Calculations on beta-NaFeO2-type ZnGeN2 (biaxial ε_∥ = -3%, (001) plane) with revPBE yield a hole conductivity effective mass (directional harmonic mean) of 0.502 m_0.
With GGA-PBE, we obtain for trigonal MnAs2O6 (#162) a volume of 10.9 Å³/atom.